Computed values

compound & symmetry & case & method & remark & ⁹¹Zr isotropic hyperfine coupling constant [MHz] \\
\hline
monoclinic zirconia & - & Sr–Ta defect pair (Sr_Zr–Ta_Zr), charge -2, spin 1/2, about C1 symmetry, nucleus: Zr with 7 O at 1.99 to 2.32 Å, 3.92 Å from the atom with the most spin & r²SCAN on HSE06 geometries & hardly checked against measurements for such a metal; the isotropic part is numerically unsure by about 3 MHz; the isotropic part lacks core polarization; in a test radical the isotropic part was over 25% off the all-electron value & 7.67 \\
zircon-type ZrSiO4 & - & P–vacancy defect pair (P_Si–V_O), charge 0, spin 1/2, about Cs symmetry, nucleus: Zr with 7 O at 2.12 to 2.28 Å, 3.67 Å from the atom with the most spin & hybrid DFT (HSE06) & hardly checked against measurements for such a metal; much of the isotropic part may be the PAW potential's error; the isotropic part is numerically unsure by about 3 MHz; the orbital term is left out, and may be large; the isotropic part lacks core polarization & 4.65 \\
HfZrO4 & Pc & F on O's site next to La on Hf's site, polar orthorhombic phase, Hf and Zr in alternate (001) planes, charge +1, spin 1/2, on the O site with 1 Hf and 2 Zr at a mean 2.11 Å, about C1 symmetry, nucleus: Zr with 7 O at 2.02 to 2.29 Å, 4.02 Å from the atom with the most spin & PBEsol on HSE06 geometries & a lower, rearranged state exists; the isotropic part is numerically unsure by about 3 MHz; the isotropic part lacks core polarization & -8.38 \\